Simulation summary

Task: estimate the v2-sregTM result for hexagonal Nb2Co3Ge (P6_3/mmc, hexagonal).
Answer: density of states N(E) averaged over approximately EF ± 0.4 eV 1.159 states/eV per atom

Q: What does rMS-RPBEl give for a neutral Se-on-S antisite defect in monoclinic Sc4PSe2S (P2/m, monoclinic) (supercell of 32 atoms)?
A: The density of states N(E) averaged over approximately EF ± 0.4 eV is 0.439 states/eV per atom.